Computed values

| crystal | system | functional | remark | minimum pseudocubic lattice parameter [Å] | intermediate axis length of the pseudocubic unit cell [Å] | longest pseudocubic axis [Å] |
|---|---|---|---|---|---|---|
| tetragonal (P42/nmc) Hf0.5Zr0.5O2 with Sr on 3.12% of the cation sites and compensating vacancies on 1.56% of the O sites | stress-free, one quasi-random Zr16Hf15SrO63 cell | GGA-PBEsol | not checked against measurements | 5.078 | 5.081 | 5.174 |
| Sn-doped non-polar orthorhombic HfO2 (Pbcn), Sn on 3.12% of cation sites, 1.56% of O sites vacant and uncompensated | σ = 0, single SQS configuration, Hf31SnO63 | GGA-PBEsol | not checked against measurements | 4.907 | 5.199 | 5.708 |
| tetragonal polymorph of HfO2 (P42/nmc) | on a (011) polar-phase template at +3% epitaxial strain, each phase in its own minimum-energy orientation | r²SCAN+rVV10 | not checked against measurements; the tetragonal cell is distorted, and is tetragonal only on average | 5.035 | 5.035 | 5.388 |
| orthorhombic antipolar Hf0.5Zr0.5O2 (space group No. 61, Pbca) containing gadolinium on 6.25% of its cation sites and charge-balancing oxygen vacancies on 1.56% of its O sites | Hf15Zr15Gd2O63 SQS supercell, one configuration, matched to the polar phase's (001) plane at -1% biaxial strain, own lowest-energy orientation | r²SCAN | not checked against measurements | 5.020 | 5.134 | 5.231 |
| Sn-doped tetragonal Hf0.5Zr0.5O2 (P42/nmc) with 6.25% of the cation sites substituted | Hf15Zr15Sn2O64 SQS supercell, one configuration, matched to the polar phase's (001) plane at -2% biaxial strain, own lowest-energy orientation | DFT-LDA | not checked against measurements | 4.896 | 5.097 | 5.143 |
| monoclinic (P21/c) Hf0.25Zr0.75O2 with Ce on 3.12% of the cation sites | stress-free, one quasi-random Zr24Hf7CeO64 cell | HSE | not checked against measurements | 5.159 | 5.200 | 5.332 |
| ZrO2 with the monoclinic P21/c structure, La acceptors on 6.25% of the cation sublattice, O-site vacancies (1.56%) providing charge compensation | Zr30La2O63 SQS supercell, one configuration, matched to the polar phase's (001) plane at -2% biaxial strain, own lowest-energy orientation | GGA-PBEsol | not checked against measurements | 4.975 | 5.179 | 5.379 |
| Hf0.5Zr0.5O2 with the monoclinic P21/c structure, Ca acceptors on 3.12% of the cation sublattice, O-site vacancies (1.56%) providing charge compensation | Zr16Hf15CaO63 SQS supercell, one configuration, matched to the polar phase's (001) plane at +1% biaxial strain, own lowest-energy orientation | r²SCAN+rVV10 | not checked against measurements | 5.095 | 5.241 | 5.306 |